DFT results

the vapor-phase conversion of Sc(CH3)Br2 and Al(CH3)3 into Sc(CH3)2Br and Al(CH3)2Br by exchange of ligands was studied in collision-limit rate theory on ωB97M-V//ωB97X-D3(BJ) (remark: not checked against measurements; no saddle was found, and the real rate may be far lower; the pair may be trapped as a complex), where its common logarithm of an upper bound on the high-pressure-limit reaction probability per collision at 100 °C equals -6.8, its common logarithm of an upper bound on the high-pressure-limit reaction probability per collision at 200 °C equals -5.2, its common logarithm of an upper bound on the high-pressure-limit reaction probability per collision at 300 °C equals -4.1 and its common logarithm of an upper bound on the high-pressure-limit reaction probability per collision at 400 °C equals -3.3.
Within collision-limit rate theory on ωB97M-V//ωB97X-D3(BJ), the gas-phase protolysis Rh(acac)(cod) + CH3CH(CH3)OH → Rh(CH3CH(CH3)O)(cod) + Hacac (Hacac: acetylacetone (enol), acac: acetylacetonate, cod: 1,5-cyclooctadiene) (remark: this method missed its lab check on rates; no saddle was found, and the real rate may be far lower) is found to have a common logarithm of an upper bound on the high-pressure-limit reaction probability per collision at 100 °C of -17.5, a common logarithm of an upper bound on the high-pressure-limit reaction probability per collision at 200 °C of -13.7, a common logarithm of an upper bound on the high-pressure-limit reaction probability per collision at 300 °C of -11.3 and a common logarithm of an upper bound on the high-pressure-limit reaction probability per collision at 400 °C of -9.5.